Simulation summary

Pd substituting for Co in Fe2CoGa (P4/mmm) (1 in 8) was studied in r2SCAN, where its DOS within ~0.4 eV of E<sub>F</sub> equals 0.512 states/eV per atom, its spin polarisation near the Fermi level equals -30.87 %, its total magnetic moment per cell equals 53.25 μ_B and its highest spin moment of any atom equals 2.817 μ_B.